At the ωB97M-V//ωB97X-D3(BJ) level, the gas-phase dissociation Rh(chd)⁺ → Rh⁺ + chd (chd: 1,3-cyclohexadiene) (remark: not checked against measurements; unsure, as CCSD(T) disagrees; an atom's spin-orbit lowering may be too small) shows a 0 K dissociation energy of 3.29 eV.
At the ωB97M-V//ωB97X-D3(BJ) level, the breakup of the loosely bound anionic complex GaCl3(OH2)⁻ into free Cl⁻ and neutral GaCl2(OH2) in vacuum (remark: not checked against measurements) shows a 0 K dissociation energy of 2.23 eV.
According to ωB97M-V//ωB97X-D3(BJ), the gas-phase dissociation Hf(NH2)(NMe2)3⁻ → Hf(NH2)(NMe2)2 + NMe2⁻ (remark: not checked against measurements; the ion is at best metastable) has a 0 K dissociation energy of 2.87 eV.
At the ωB97M-V//ωB97X-D3(BJ) level, the gas-phase reaction CH2(SiCl3)2⁻ → SiCl3CHSiCl3 + H⁻ (parent molecule: bis(trichlorosilyl)methane) (remark: not checked against measurements) shows a 0 K dissociation energy of 4.16 eV.
According to ωB97M-V//ωB97X-D3(BJ), the gas-phase dissociation GaMeBr⁻ → GaBr + CH3⁻ (remark: not checked against measurements) has a 0 K dissociation energy of 2.79 eV.
At the ωB97M-V//ωB97X-D3(BJ) level, the gas-phase dissociation ZnH(NEt2)⁺ → Zn(NEt2)⁺ + H (remark: not checked against measurements) shows a 0 K dissociation energy of 3.29 eV.
At the ωB97M-V//ωB97X-D3(BJ) level, bond cleavage in isolated AsCl⁻ to give As + Cl⁻ (remark: not checked against measurements) shows a 0 K dissociation energy of 0.90 eV.
At the ωB97M-V//ωB97X-D3(BJ) level, the breakup of the free negative ion VH3⁻ into VH2⁻ and H fragments (remark: not checked against measurements) shows a 0 K dissociation energy of 3.03 eV.
According to ωB97M-V//ωB97X-D3(BJ), the gas-phase dissociation Ga(OSiH3)⁻ → Ga⁻ + SiH3O (remark: not checked against measurements; an atom's spin-orbit lowering may be too small; more diffuse functions might bind the anion more; the ion is at best metastable) has a 0 K dissociation energy of 4.73 eV.
At the ωB97M-V//ωB97X-D3(BJ) level, the gas-phase F-loss channel [TiF2Cl]⁺ → [TiFCl]⁺ + F (remark: not checked against measurements) shows a 0 K dissociation energy of 4.75 eV.
At the ωB97M-V//ωB97X-D3(BJ) level, the gas-phase dissociation WO2(OMe)2⁻ → WO(OMe)2⁻ + O (remark: not checked against measurements) shows a 0 K dissociation energy of 7.22 eV.
According to ωB97M-V//ωB97X-D3(BJ), the gas-phase dissociation MoCl(CO)⁻ → MoCl⁻ + CO (remark: not checked against measurements; a ground state's spin is unsure) has a 0 K dissociation energy of 1.50 eV.
According to ωB97M-V//ωB97X-D3(BJ), the gas-phase dissociation GeMe3(iPr)⁺ → GeMe3⁺ + iPr (remark: not checked against measurements) has a 0 K dissociation energy of 1.20 eV.
At the ωB97M-V//ωB97X-D3(BJ) level, the gas-phase dissociation TaCl4(NEtMe)⁺ → TaCl4⁺ + NEtMe (remark: not checked against measurements; the ion is at best metastable) shows a 0 K dissociation energy of 1.99 eV.
According to ωB97M-V//ωB97X-D3(BJ), the gas-phase reaction ZnCl(OAc)⁻ → Zn(OAc) + Cl⁻ (remark: not checked against measurements) has a 0 K dissociation energy of 1.69 eV.
According to ωB97M-V//ωB97X-D3(BJ), the gas-phase dissociation iBu⁺ (rearranged) → C3H6⁺ + CH3 (parent molecule: isobutyl radical) (remark: not checked against measurements) has a 0 K dissociation energy of 4.01 eV.
According to ωB97M-V//ωB97X-D3(BJ), the dissociation of gaseous SnF(OH)3⁻ into SnF(OH)2⁻ and OH (remark: not checked against measurements) has a 0 K dissociation energy of 1.73 eV.
According to ωB97M-V//ωB97X-D3(BJ), bond cleavage in isolated TeI⁻ to give Te + I⁻ (remark: not checked against measurements) has a 0 K dissociation energy of 1.12 eV.
According to ωB97M-V//ωB97X-D3(BJ), the gas-phase dissociation FeCp2⁻ → FeCp + Cp⁻ (remark: not checked against measurements; a ground state's spin is unsure; the ion is at best metastable) has a 0 K dissociation energy of 2.46 eV.
At the ωB97M-V//ωB97X-D3(BJ) level, the breakup of the free negative ion TeO2Br⁻ into TeO2⁻ and Br fragments (remark: not checked against measurements) shows a 0 K dissociation energy of 2.82 eV.
At the ωB97M-V//ωB97X-D3(BJ) level, the gas-phase dissociation MoCl(NMe2)⁺ → Mo(NMe2) + Cl⁺ (remark: not checked against measurements) shows a 0 K dissociation energy of 10.67 eV.
At the ωB97M-V//ωB97X-D3(BJ) level, the reaction BOCl2⁺(g, rearranged) → BCl2(g) + O⁺(g) (remark: not checked against measurements; unsure, as CCSD(T) disagrees) shows a 0 K dissociation energy of 9.19 eV.
At the ωB97M-V//ωB97X-D3(BJ) level, the gas-phase dissociation SiCl(OSiH3)⁺ → SiCl + SiH3O⁺ (rearranged) (remark: not checked against measurements) shows a 0 K dissociation energy of 2.53 eV.
At the ωB97M-V//ωB97X-D3(BJ) level, the gas-phase dissociation isoprene⁺ → CH3C(CH2)CCH2⁺ + H (parent molecule: 2-methyl-1,3-butadiene) (remark: not checked against measurements) shows a 0 K dissociation energy of 2.88 eV.
According to ωB97M-V//ωB97X-D3(BJ), the gas-phase release of a singly charged chlorine cation from Ge(SiCl3)Cl3⁺ to form Ge(SiCl3)Cl2 (remark: not checked against measurements) has a 0 K dissociation energy of 6.85 eV.
According to ωB97M-V//ωB97X-D3(BJ), the gas-phase F-loss channel [NbF2Cl3]⁺ → [NbFCl3]⁺ + F (remark: not checked against measurements) has a 0 K dissociation energy of 2.00 eV.
According to ωB97M-V//ωB97X-D3(BJ), the gas-phase dissociation AlCl(NEtMe)⁺ (rearranged) → AlCl + NEtMe⁺ (rearranged) (remark: not checked against measurements) has a 0 K dissociation energy of 0.39 eV.
According to ωB97M-V//ωB97X-D3(BJ), the gas-phase dissociation HfHCl2⁻ → HfCl2⁻ + H (remark: not checked against measurements) has a 0 K dissociation energy of 2.71 eV.
At the ωB97M-V//ωB97X-D3(BJ) level, the gas-phase F-loss channel [ZrHF3]⁺ → [ZrHF2]⁺ + F (remark: not checked against measurements) shows a 0 K dissociation energy of 3.72 eV.
According to ωB97M-V//ωB97X-D3(BJ), the gas-phase reaction InI⁻ → In⁻ + I (remark: not checked against measurements; an atom's spin-orbit lowering may be too small) has a 0 K dissociation energy of 3.55 eV.
According to ωB97M-V//ωB97X-D3(BJ), the gas-phase dissociation MoCl3(OtBu)⁻ → MoCl2(OtBu)⁻ + Cl (remark: not checked against measurements) has a 0 K dissociation energy of 4.06 eV.
At the ωB97M-V//ωB97X-D3(BJ) level, the gas-phase release of a singly charged oxygen cation from BOCl⁺ to form BCl (remark: not checked against measurements; unsure, as CCSD(T) disagrees) shows a 0 K dissociation energy of 9.65 eV.